crystal & space group & theory & result \\
\hline
CuCdVO4 & Cmcm & r²SCAN & rms displacement at 298 K (Cu, a) 0.217 Å; rms displacement at 298 K (Cu, b) 0.148 Å; rms displacement at 298 K (Cu, c) 0.088 Å; rms displacement at 298 K (Cd, a) 0.091 Å; rms displacement at 298 K (Cd, b) 0.101 Å; rms displacement at 298 K (Cd, c) 0.080 Å \\
orthorhombic ordered Sc$_{3.5}$In$_{1.5}$N & Cmmm & r²SCAN & rms displacement at 298 K (N, a) 0.071 Å; rms displacement at 298 K (N, b) 0.073 Å; rms displacement at 298 K (N, c) 0.067 Å \\